## TiSi2 (Fddd), dissolved Ga, rich limits set by the pure elements or spontaneous vacancies, ignoring other compounds
r²SCAN results
remark: not checked against measurements
equilibrium activation energy for diffusion by the interstitial mechanism, relative to its most stable site (Ti-rich limit): 3.54 eV
equilibrium activation energy for diffusion by the interstitial mechanism, relative to its most stable site (Si-rich limit): 2.74 eV

## Al2O3 on SiO2/Si(001), O atom (bonded to 2 Si at 1.63 to 1.65 Å with an angle of 150°; 1.7 Å from the defect's centre; 0.1 Å into the amorphous SiO2 from the Si/SiO2 interface at the channel's lower face) at a Si dangling bond (backed by two Si and one O) (charge 0; spin moment 1 μB; 0.5 Å into the Si from the Si/SiO2 interface at the channel's lower face) in a stack
HSE06 ΔSCF results
remark: atoms' shifts narrowly missed their lab check; one small model of the interface; the mean of any spin-split line
O 1s core-level shift relative to the same atom in the defect-free structure: -0.07 eV

## platinum (Fm-3m), atomic sulfur adsorbed on the (111) surface, unreconstructed, with the B step (close-packed, with a triangular microfacet), on the vicinal (332) surface with terraces 12.8 Å wide, one S per 8.3 Å of step, with S at the step, in an fcc hollow, bonded to 2 Pt of the step's edge and 1 Pt of the terrace
PBEsol results
remark: converged only to about 0.04 eV
change in work function (Φ − Φ_clean): -0.09 eV

## β-Ga2O3 (C2/m), interstitial N, charge +2, spin 1/2, about C1 symmetry, nucleus: Ga with 6 O at 1.89 to 2.21 Å, 2.78 Å from the atom with the most spin
HSE06 results
nuclear quadrupole coupling constant (NQCC) of gallium-69: 19.9 MHz
quadrupole asymmetry parameter: 0.41
net spin within the atom's Voronoi cell: 0.005 electrons
s-projected spin magnetization within the atom's PAW sphere: 0.002 electrons
site-projected net spin of p character (PAW sphere): 0.002 electrons
atomic d spin population ρ_d (PAW sphere): 0.001 electrons

## bond scission in MoOBr* yielding MoO* + Br* on hexagonal MoSi2(10-11) terminated by Si atoms
harmonic transition-state theory on optB88-vdW//rev-vdW-DF2 results
remark: the same calculation in rev-vdW-DF2 missed its lab check on barriers; the surface itself rearranges
lg(k_fwd/s⁻¹) at 200 °C: 1.1
lg(k_fwd/s⁻¹) at 300 °C: 3.1
lg(k_fwd/s⁻¹) at 400 °C: 4.5
base-10 logarithm of the per-site reverse rate constant in s⁻¹ at 300 °C and unit coverages: 5.9

## O-atom transfer Co(CO)2(NO)(g) + N2O(g) → CoO(CO)2(NO)(g) + N2(g)
r²SCAN-D4 on a saddle from the learned potential OrbMol-v2 results
remark: not checked against measurements; DFT didn't confirm this saddle; spin-contaminated
electronic energy of the singlet transition state relative to the separated reactants: 137.4 kJ mol⁻¹
transition-state electronic energy relative to the separated reactants (triplet path, step 2 of 2): 100.2 kJ/mol

## reaction PhEt* → cyclo[C(CH2CH2)CHCHCHCHCH]* + H* on Ru(10-15), PhEt: ethylbenzene
RPBE//rev-vdW-DF2 results
remark: not checked against measurements
ΔE of reaction with adsorbates at infinite separation: -0.30 eV

## gas-phase reaction SiH2Br2 → SiBr2 + H2
r²SCAN+rVV10//PBE0-D3(BJ) results
remark: the same calculation in ωB97M-V missed its lab check on main-group barriers
one-step enthalpy of activation, 298 K: 273.3 kJ mol⁻¹

## near-interface oxygen vacancy in a-Al2O3/a-InGa3Zn2O8, 4.9 Å into the amorphous InGa3Zn2O8 from interface 1, at a site bonded to 1 Ga + 1 In + 1 Zn
HSE06 results
remark: one site in one model; a metastable level; the glass itself may hold the carrier; this method missed its lab check
E(+1/0) − E_V, with E_V of amorphous InGa3Zn2O8: 2.71 eV
E_C − E_t (+1/0, a-InGa3Zn2O8): 0.15 eV
E(+1/0) − E_V, with E_V of amorphous Al2O3: 2.48 eV
E_C − E_t (+1/0, a-Al2O3): 2.96 eV

## aluminum (Fm-3m), Mn replacing Al at the peak of the γ-surface path for a 1/6[11-2] displacement on (111)
RPBE on r²SCAN geometries results
remark: not checked against measurements
E_seg at the site nearest the fault plane, negative for binding: 0.111 eV
E_seg at the most stable site near the fault, negative for binding: -0.005 eV

## HCl* → Cl* + H* on N-precovered Rh(111) (6.0 N/nm²), 1.01 nm² cell
RPBE//rev-vdW-DF2 results
remark: the layer has a lower arrangement that the search missed; the layer rearranges into a lower form than its reference; any barrier to entering the layer is left out
transition-state energy referenced to the vapor-phase reactant: 0.07 eV

## gas-phase reaction Ga(NCO)3 → Ga(NCO)2 + NCO
ωB97M-V//PBE0-D3(BJ) results
remark: not checked against measurements
enthalpy of bond dissociation at 298 K: 407.0 kJ mol⁻¹
ΔG_r at 298 K and 1 bar: 357 kJ mol⁻¹
ΔG_r at 500 K and 1 bar: 321 kJ mol⁻¹
ΔG_r at 700 K and 1 bar: 285 kJ mol⁻¹